Simulation summary

Cs2Na2ZrTe4 in C222; r2SCAN + spin-orbit coupling; hole-band spin splitting 6 meV; coefficient α of the SOC-induced valence-band spin splitting 0.13 eV Å; conduction-band spin splitting 0.00 meV; conduction band spin splitting parameter αc 0.09 eV Å
YBiCu2O2S2 in P4mm; r2SCAN + spin-orbit coupling; hole-band spin splitting 7 meV; conduction-band spin splitting 9 meV; conduction band spin splitting parameter αc 0.35 eV Å